Task: estimate the r2SCAN+D3 result for F3 H5 Si1 (P1, no. 1).
Answer: calculated Eg 7.0 eV